{"compound": "otherwise clean Ge(001)-2×1", "system": "reaction C(CH3)3* → H* + CH2C(CH3)2(g) (β-hydride elimination; the group's β H atom goes to a surface Ge atom that is two bonds from its site) at the two atoms of one dimer (Ge-C(CH3)3 and Ge-H), 2.56 nm² cell", "method": "RPBE//r2SCAN+rVV10", "remark": "not checked against measurements", "reaction energy ΔEr to the isolated products [eV]": 0.91, "ΔE(ads. products), pre-desorption reaction energy [eV]": 0.86, "desorption energy of the gaseous product [eV]": 0.05}
{"compound": "otherwise clean Si(001)-2×1 with one As atom in the nearest like top site not bonded to the site", "system": "reaction H* + H* → H2(g) (recombinative desorption) at neighbouring atoms of two dimers in one row (Si-H and Si-H), slab model with a 2.36 nm² lateral cell", "method": "HSE06-D3(BJ)//r2SCAN+rVV10", "remark": "not checked against measurements; a bare dimer is flat rather than buckled in some state", "reaction energy ΔEr to the isolated products [eV]": 1.95, "ΔE(ads. products), pre-desorption reaction energy [eV]": 2.10}
{"compound": "a-SiO2 (4.1 OH/nm²)", "system": "reaction Ru(PhEt)(Et-chd) → Ru(PhEt)* + Et-chd (Ru(PhEt)(Et-chd) = (1-ethyl-1,4-cyclohexadiene)(ethylbenzene)ruthenium) at a full inhibitor layer of (dimethylamino)trimethylsilane (bound by SiMe3(NMe2) + H* → SiC3H9* + C2H7N; 2.8 per nm²), less one molecule per cell,, 1.45 nm² of surface per supercell", "method": "r2SCAN+rVV10", "remark": "not checked against measurements; a spectator ligand has slipped on or left its metal; one patch of a glass that a learned potential made; the slab has a lower form", "energy of the separated products relative to the separated reactants [eV]": 2.07}
{"compound": "bare (0001) face of ruthenium", "system": "reaction HfCp(NMe2)3 → C11H22HfN3* + H* (by C-H scission; HfCp(NMe2)3 = (cyclopentadienyl)tris(dimethylamido)hafnium) at a full inhibitor layer of bis(dimethylamino)dimethylsilane (bound by SiMe2(NMe2)2 → SiC6H17N2* + ½ H2; 1.9 per nm²), 1.57 nm² of surface per supercell", "method": "rev-vdW-DF2//r2SCAN+rVV10", "remark": "not checked against measurements; the inhibitors move aside, over an unknown barrier", "reaction energy before product desorption, relative to the separated reactants [eV]": -0.06}
{"compound": "the reaction CN* → C* + N* on Ni(111)", "method": "r2SCAN+rVV10//rev-vdW-DF2", "remark": "not checked against measurements", "reaction energy E_rxn, non-interacting separate adsorbates [eV]": 0.78}
{"compound": "the reaction CH3C(O)CC(CH3)O* → CH3C(C)O* + CH3CO* on Ir(111)", "method": "optB88-vdW//rev-vdW-DF2", "remark": "not checked against measurements", "reaction energy E_rxn, non-interacting separate adsorbates [eV]": -0.17}
{"compound": "reaction NbCp(CO)4* → Nb(cyclo[CCHCHCHCH])(CO)4* + H* on Si-terminated NbSi2(10-12)", "method": "r2SCAN+rVV10//rev-vdW-DF2", "remark": "this method puts whole depositions too far uphill; the surface itself rearranges", "reaction energy E_rxn, non-interacting separate adsorbates [eV]": -0.35}
{"compound": "reaction Mo((CH3)3CN)* → Mo* + (CH3)3CN* on Mo(110) precovered with 10.7 O per nm²", "system": "slab area 1.12 × 10⁻¹⁴ cm² per cell", "method": "rev-vdW-DF2", "remark": "this method puts whole depositions too far uphill; the layer rearranges into a higher form than its reference, and a lower one may exist; the layer has a lower arrangement that the search missed", "reaction energy E_rxn, non-interacting separate adsorbates [eV]": -0.48}
{"compound": "CHC* dissociation into CH* and C* on the Al-terminated RuAl(100) surface", "method": "optB88-vdW//rev-vdW-DF2", "remark": "not checked against measurements", "reaction energy E_rxn, non-interacting separate adsorbates [eV]": 0.88}
{"compound": "bare (110) face of tungsten", "system": "reaction [C7H18NSi]* + Hf(NMe2)4 → NMe2* + [C7H18NSi]Hf(NMe2)3* (Hf(NMe2)4 = tetrakis(dimethylamido)hafnium) at a full inhibitor layer of (diethylamino)trimethylsilane (bound by SiMe3(NEt2) → SiC7H18N* + ½ H2; 2.0 per nm²), 1.48 nm² of surface per supercell", "method": "optB88-vdW//r2SCAN+rVV10", "remark": "not checked against measurements", "reaction energy before product desorption, relative to the separated reactants [eV]": -0.06}
{"compound": "the reaction Al(C2H5)(Cp)* → Al(C2H5)* + (Cp)* on Al/Ir-terminated IrAl(110)", "method": "optB88-vdW//rev-vdW-DF2", "remark": "this method puts whole depositions too far uphill", "reaction energy E_rxn, non-interacting separate adsorbates [eV]": 0.10}
{"compound": "Cu(100) with 1.0 Br per nm² on its terrace", "system": "etch step *CuBr + *Br → CuBr2(g) (the Cu is an adatom, and takes Br from the terrace), 1.01 nm² cell", "method": "rev-vdW-DF2//r2SCAN+rVV10", "remark": "not checked against measurements", "reaction energy with the adsorbed products as the final state [eV]": 0.09}